Fr2KLaI6 [Fm-3m] by r²SCAN (remark: doubtful) → hole mass (harmonic mean over directions) 1.421 m_e
C5 Ti6 [C2/m, No. 12] by MACE-MPA-0 (machine-learned potential) → lowest optical phonon at the zone centre (negative if imaginary) 235.5 cm⁻¹
Se2 Sn1 Zn1 [P6₃mc, No. 186] by rVV10 → volume 27.8 Å³/atom
Al6 As4 Ga1 Sb3 [C2/m, No. 12] by PET-MAD-S 1.6 (machine-learned potential) → lowest optical phonon at the zone centre (negative if imaginary) 39.90 cm⁻¹